* the reaction BN* → B* + N* on Si-terminated NiSi2(111): RPBE//rev-vdW-DF2 (remark: the surface itself rearranges) Ea from the adsorbed reactant 2.23 eV
* gas-phase reaction As(iBu)Cl2 → AsCl2 + iBu: a collision-limit estimate on r2SCAN-D4//PBE0-D3(BJ) (remark: not checked against measurements) log10 of an upper bound on the high-pressure rate constant in s⁻¹ at 200 °C -5.9, log10 of an upper bound on the high-pressure rate constant in s⁻¹ at 300 °C -1.3, log10 of an upper bound on the high-pressure rate constant in s⁻¹ at 400 °C 1.9